Computed values

Task: estimate the DFT-LDA result for trigonal GeSb4Te7 (remark: doubtful: it includes the strain energy of another functional's geometry).
Answer: energy of formation -0.1 eV per atom
As measured, GeSb4Te7 (P-3m1) has a formation enthalpy of -135.32 kJ/mol (layered tetradymite-like, 298 K, silver-saturated, extrapolated from 455-505 K, EMF of galvanic cells).

Q: What does PET-OMat-S (machine-learned potential) give for ordered RuGe0.25Si0.75 [R3] (+1.5% biaxial strain in the (11-20) plane)?
A: The volume is 14 Å³ per atom.

Task: estimate the GGA-PBE result for an ultrathin sheet of BiSbIBr5 (+2.25% biaxial strain in its plane).
Answer: calculated band gap 2.4 eV

Q: What does GGA-PBEsol give for indium gallium aluminum phosphide (InGa2Al3P6) [Cm]?
A: The energy of formation is -0.4 eV per atom.

Task: estimate the MACE-MPA-0 (machine-learned potential) result for SiGeO4 [Cmmm].
Answer: lowest optical phonon at the zone centre (negative if imaginary) 192.3 cm⁻¹

Q: What does PET-OMat-S (machine-learned potential) give for Sn3Ge3N8 [R3] (remark: without LO-TO splitting)?
A: The top optical phonon is 780 cm⁻¹.

Task: estimate the vdW-DF-cx result for La3Si2N3O4 [Immm] (+0.75% biaxial strain in the (001) plane).
Answer: mean electron mass 0.50 electron masses

Q: What does revPBE give for α-quartz GeO2 [P3221] (+2% biaxial strain in the (0001) plane)?
A: The calculated band gap is 3.5 eV.
In the lab, unstrained GeO2 (hexagonal, quartz type, P3121) shows a band gap of 6.6 eV.

Task: estimate the r2SCAN meta-GGA result for Hg6STe5 [Cm] (remark: doubtful: it includes the strain energy of another functional's geometry).
Answer: energy of formation -0.2 eV per atom

Task: estimate the Stillinger-Weber (force field) result for ordered HgS0.6Se0.4 [R3m].
Answer: volume 26 Å³ per atom

Q: What does GGA-PBEsol give for an ultrathin sheet of HfSn2SSe5?
A: The lattice constant a is 3.743 Å, the lattice constant b is 19.66 Å, the mean distance to the nearest neighbour is 2.640 Å, the height between the outermost atoms is 3.279 Å, the shortest distance from S to its first shell of neighbours is 2.503 Å and the longest distance from S to its first shell of neighbours is 2.713 Å.

Task: estimate the GGA-PBE result for Hf2TiCN2 [I4/mmm].
Answer: volume 11 Å³ per atom

Q: What does GGA-PBE give for manganese sulfide (MnS) [P63/mmc] (+1.12% shear strain between [1-100] and [0001])?
A: The density of states at the Fermi level is 0.020 states/eV per atom, the largest spin moment on one atom is 3.886 μB, the energy relative to the unstrained cell is 0.202 meV/atom and the shear stress is 0.361 GPa.
In the lab, unstrained MnS (α, Fm-3m) shows an ordered moment of 5 μB (for Mn, low temperature, neutron diffraction).

Q: What does PBE+U give for V2Se2O11 [C2/c]?
A: The volume is 14 Å³ per atom.

Q: What does r2SCAN meta-GGA give for CdHgSSe [P3m1]?
A: The volume is 28 Å³ per atom.

Q: What does r2SCAN meta-GGA give for cobalt selenide (CoSe) [P63/mmc] (-1.2% uniaxial strain along [0001]) (remark: without LO-TO splitting)?
A: The top optical phonon is 234 cm⁻¹.

Task: estimate the GGA-PBEsol result for tantalum chromium niobium carbide (Ta2Cr3NbC6) [Pmmm] (+1.5% uniaxial strain along [010]).
Answer: density of states within about 0.4 eV of the Fermi level 0.526 states/eV per atom, spin polarisation near the Fermi level 39.68 %, largest spin moment on one atom 1.940 μB, energy relative to the unstrained cell 3.843 meV/atom and uniaxial stress, positive in tension 8.423 GPa

Q: What does HSE06@PBE give for rubidium bromide (RbBr) [Pm-3m] (on the lattice of CsBr)?
A: The calculated band gap is 4.7 eV.
In the lab, unstrained RbBr (NaCl structure, Fm-3m) shows a band gap of 7.2 eV.

Task: estimate the r2SCAN+D3(BJ) result for yttrium chloride (YCl) [P-3m1].
Answer: density of states within about 0.2 eV of the Fermi level 1.360 states/eV per atom and mean Fermi velocity 2.041 10⁵ m/s

Q: What does GGA-PBE give for cobalt cadmium boride (CoCdB2) [Amm2]?
A: The density of states within about 0.2 eV of the Fermi level is 0.548 states/eV per atom and the mean Fermi velocity is 2.960 10⁵ m/s.

Task: estimate the DFT-LDA result for ZrTa2C3 [C2/m] (C2/m order).
Answer: volume 11 Å³ per atom

Task: estimate the GGA-PBE result for hcp Tc [P63/mmc] (+2.4% uniaxial strain along [1-100]).
Answer: density of states within about 0.2 eV of the Fermi level 1.088 states/eV per atom, mean Fermi velocity 4.657 10⁵ m/s and uniaxial stress, positive in tension 7.700 GPa

Q: What does GGA-PBEsol give for YRe2SiC [Cmcm] (+2.4% shear strain between [010] and [001])?
A: The mean distance to the nearest neighbour is 2.194 Å, the shortest distance from Y to its first shell of neighbours is 2.695 Å and the longest distance from Y to its first shell of neighbours is 2.711 Å.

Q: What does GGA-PBEsol give for scandium indium aluminum nitride (Sc2In2AlN5) [C2/m] (+1.5% uniaxial strain along [010])?
A: The calculated band gap is 1.5 eV.